Computed values

Within r2SCAN+rVV10, hexagonal Dy(10-10) deposited on tetragonal KAlF4(001) (remark: this method failed a lab check: work of separation) is found to have a work of separation of 0.19 J/m².

Within r2SCAN+rVV10, Al(001) on ZrO2(100) (polar orthorhombic hafnia structure) (remark: this method failed its lab check) is found to have a work of separation of 1.22 J/m², a work of adhesion (at most twice the metal's surface energy) of 1.22 J/m² and a contact angle of 89 degrees.

Within r2SCAN+rVV10, trigonal Ni2In3(10-10) deposited on cubic Rb2Te(111) (remark: this method failed a lab check: work of separation) is found to have a work of separation of 0.50 J/m².

Within r2SCAN+rVV10, TiSi2(001) [Fddd] deposited on tetragonal Pb2ZrTiO6(110) [perovskite (100)] (remark: this method failed a lab check: work of separation) is found to have a work of separation of 1.62 J/m².

Within r2SCAN+rVV10, tetragonal Na3PaF8(001) deposited on hexagonal ZnO(11-20) is found to have a work of separation of 0.76 J/m², a shortest distance across of 2.15 Å and an interface dipole of -3.17 eV.

orthorhombic Ag2BaSnSe4(010) deposited on rhombohedral RbNdS2(0001) was studied in r2SCAN+rVV10, where its work of separation equals 0.21 J/m², its shortest distance across equals 3.50 Å and its interface dipole equals 1.97 eV.

a V(110) coating on Si-terminated RuSi(111) (caesium chloride structure) was studied in r2SCAN+rVV10 (remark: this method failed its lab check), where its work of separation equals 4.30 J/m², its work of adhesion (at most twice the metal's surface energy) equals 4.30 J/m² and its contact angle equals 62 degrees.

Within r2SCAN+rVV10, rhombohedral KLaO2(10-14) deposited on monoclinic AlGa3N4(010) [wurtzite (11-20)] is found to have a work of separation of 1.82 J/m², a shortest distance across of 1.84 Å and an interface dipole of -3.58 eV.

Within r2SCAN+rVV10, monoclinic HfSe3(001) deposited on rhombohedral GeTe(11-20) is found to have a work of separation of 0.16 J/m², a shortest distance across of 2.56 Å and an interface dipole of 0.34 eV.

tetragonal SrGa4(112) deposited on tetragonal PdS(001) was studied in r2SCAN+rVV10 (remark: this method failed a lab check: work of separation), where its work of separation equals 2.09 J/m².

Within r2SCAN+rVV10, P212121 Ag2GeO3(010) on P42/mnm TiO2(101) is found to have a work of separation of 1.62 J/m², a shortest distance across of 1.76 Å and an interface dipole of -1.06 eV.

Within r2SCAN+rVV10, half-Heusler TaRuSb(110) deposited on orthorhombic PtO2(010) is found to have a work of separation of 3.79 J/m², a shortest distance across of 1.93 Å and an interface dipole of -2.68 eV.